DFT results

- tetragonal Al1 Cu2 Ni1 (I4/mmm): hybrid DFT (HSE06) lowest Γ-point phonon frequency excluding acoustic modes (imaginary reported as negative) 146.5 1/cm